When lanthanum rhodium selenide (LaRhSe3) [Pnma, orthorhombic] is calculated with DFT (r2SCAN), the bulk-to-shear modulus ratio is 2.13, the longitudinal wave velocity is 4.40 km/s, the shear sound velocity is 2.36 km/s, the Debye velocity is 2.64 km/s, the θD is 279 K and the κ_min is 0.64 W m⁻¹ K⁻¹. When Cu3Co3Te2O16 [P1] is calculated with r²SCAN+U shifted to the HSE06 gap, the refractive index in the long-wavelength limit is 2.91, the high-frequency dielectric constant is 8.44, the refractive index at 589 nm is 2.85, the Δn(λ → ∞) is 0.484, the birefringence at 589 nm is 0.259 and the photon energy at which the direct absorption coefficient reaches 1 μm⁻¹ is 1.53 eV. We ran hybrid DFT (HSE06) on Ba3AlSe4Cl [Pnma] and found that its calculated band gap is 3.78 eV. We ran DFT (r2SCAN) on Ba2Pd4AgIn3 intermetallic [P-4m2, tetragonal] and found that its unscreened Drude ħω_p is 4.19 eV, its smallest principal Drude plasma energy ħω_p is 3.11 eV, its lowest volume plasmon energy Ep is 9.24 eV, its plasmonic quality factor −ε1/ε2 at 633 nm is 0.78, its solar-weighted absorptance of an optically thick sample is 36 % and its visible light transmittance of a 10 nm film is 43 %. We ran DFT (r2SCAN) on Y2NiPt3Al2 intermetallic [P3m1, trigonal] and found that its occupation n_4d per Y atom is 2.0, its barycentre of the filled part of the Y 4d band referenced to the Fermi energy is -2.77 eV, its occupation n_3d per Ni atom is 8.9, its barycentre of the filled part of the Ni 3d band referenced to the Fermi energy is -1.49 eV, its occupation n_5d per Pt atom is 9.0 and its barycentre of the filled part of the Pt 5d band referenced to the Fermi energy is -3.68 eV. When cobalt monogermanide [Pnma, orthorhombic] is calculated with DFT (r2SCAN), the elastic tensor component C44 is 108 GPa, the elastic tensor component C55 is 138 GPa and the elastic tensor component C66 is 138 GPa. When mercury plutonium chloride (HgPuCl6) [C2/m, monoclinic] is calculated with r²SCAN+rVV10, the in-plane electron mass is 5.9 m_0, the electron DOS effective mass is 7.4 m_0, the effective density of states at the conduction band edge at 300 K is 5.1e+20 cm⁻³, the energy of the next same-spin conduction band above the lowest conduction band is 0.16 eV, the separation between the spin-up and spin-down conduction band minima is 1.11 eV and the mh* is 1.9 m_0. We ran DFT (r2SCAN) on V6CoPt intermetallic [Pm-3, cubic] and found that its ⟨V_Bader⟩(V) is 11.0 Å3, its ⟨V_Bader⟩(Co) is 16.4 Å3 and its ⟨V_Bader⟩(Pt) is 21.9 Å3.